DFT results

Q: What does r2SCAN+rVV10 give for the reaction BH3(g) → BH2* + H* (dissociative adsorption) at the two atoms of one dimer (bare Si and bare Si) on otherwise H-terminated 3C-SiC(001)-(2×1) surface (1.52 nm² cell)?
A: The B-Si bond length of the newly formed bond in the product is 1.89 Å and the H-Si bond length of the newly formed bond in the product is 1.48 Å.